## wz-AlN:Ca,Ti with 8.33% Ca and 8.33% Ti as percentages of all cation sites, (0001) growth plane, +3% biaxial strain, disorder represented by a single quasi-random Al₄₀Ca₄Ti₄N₄₈ supercell
r²SCAN+rVV10 results
effective coordination number of Al: 3.9
mean bond length of Al: 1.920 Å
effective coordination number of Ca: 4.2
mean bond length of Ca: 2.280 Å
effective coordination number of Ti: 4.0
mean bond length of Ti: 1.960 Å

## diamond (C), substitutional rhodium atom, charge state +1, free-carrier scattering neglected, defect concentration 1 × 10²⁰ cm⁻³
r²SCAN + T-matrix and Boltzmann transport results
remark: this method missed its lab check on dopants that give free carriers
mean phonon-defect scattering rate from the mass change alone (4 THz): 4.1 ns⁻¹
mean phonon-defect scattering rate from the mass change alone (6 THz): 54 ns⁻¹
mean phonon-defect scattering rate from the mass change alone (8 THz): 790 ns⁻¹
mean phonon-defect scattering rate from the mass change alone (12 THz): 130 ns⁻¹
mean phonon-defect scattering rate from the mass change alone (16 THz): 63 ns⁻¹
mean phonon-defect scattering rate from the mass change alone (24 THz): 76 ns⁻¹

## HfO₂ (Pca2₁), substitutional tantalum on the hafnium site, spin-polarized, total moment 1 μB at charge state 0 and 2 μB at charge state -1
HSE06 + one-dimensional multiphonon theory results
remark: from an extrapolated curve; such values missed their lab check badly, and real capture can be far faster
direct multiphonon capture cross-section at 300 K (electron capture at charge 0): 5.5e-15 cm²
direct multiphonon capture cross-section at 150 K (electron capture at charge 0): 7.9e-15 cm²
direct multiphonon capture cross-section at 450 K (electron capture at charge 0): 4.3e-15 cm²
direct multiphonon capture coefficient at 300 K (electron capture at charge 0): 4.6e-08 cm³/s
activation energy of the capture cross-section near 300 K (electron capture at charge 0): -0.01 eV

## a-Al₂O₃ (7.2 OH/nm²), reaction O-H* + MoO2Cl2 → O-MoO2Cl* + HCl at a full inhibitor layer of dichlorodimethylsilane (bound by SiMe2Cl2 + H* → SiC2H6Cl* + HCl; 3.6 per nm²), A = 1.11 nm², P = 10 Pa
transition-state theory on ωB97M-V//r²SCAN+rVV10 results
remark: not checked against measurements; one patch of a glass that a learned potential made; the slab has a lower form; with estimated vibrations
log10 of the rate constant of the reaction from the adsorbed state in s⁻¹ (400 °C): -4.4

## zinc-blende InP (F4̄3m), substitutional arsenic on the indium site, lowest-energy configuration for each charge state
r2SCAN results
isotropic principal value of the elastic dipole (positive if it expands the crystal) (charge +1, Fermi level at the valence band top): -1.1 eV

## unmodified molybdenum (110), ordered monolayer of the sulfonic acid C8H18O3S (R-SO3H → RSO3* + ½ H2, R = octyl), surface density 4.77 molecules per nm², 1 in each cell
r²SCAN+rVV10 on rev-vdW-DF2 geometries results
remark: not checked against measurements
reaction energy per molecule (from the uncoated surface and the gas, negative if favourable): -3.39 eV
work function of the uncoated surface: 4.76 eV

## bare NiAl(110), surface Al atom (bonded to 6 Ni and 3 Al, and to Cl of the adsorbate; 0.1 Å above the adsorbate-free surface's top heavy atom; one of 4 alike) beside intact adsorbed TiCl4, coverage 1.08 per nm²
RPBE ΔSCF on r²SCAN+rVV10 geometries results
remark: its lab check passed, but had no case like this; its calibration, in a metal, may not carry over
core-level Al 2p3/2 binding energy (from the Fermi level, calibrated to one measured line): 72.87 eV

## the aqueous conversion of [Cu(C2H4NO2)2(H2O)] (square pyramidal, doublet, ligand bound by 2 amine N and 2 carboxyl O) to [Cu(C2H4NO2)2(H2O)2] (octahedral, doublet, ligand bound by 2 amine N and 2 carboxyl O), balanced by liquid water; ligand, in any protonation state: glycinate
ωB97M-V/SMD//B3LYP-D4 with 12 explicit outer waters and a learned potential's vibrations results
remark: not checked against measurements; unsure by about 10 kJ/mol
standard Gibbs energy change at 25 °C: 3.0 kJ/mol